Computed values

PET-MAD-S 1.6 (machine-learned potential) predicts that ZrTa5Ru8Ga2 (space group P2/m) (remark: doubtful) has a mixing energy relative to Zr3Ru4Ga and Ta3Ru4Ga in the R-3m structure of -11.88 meV per atom.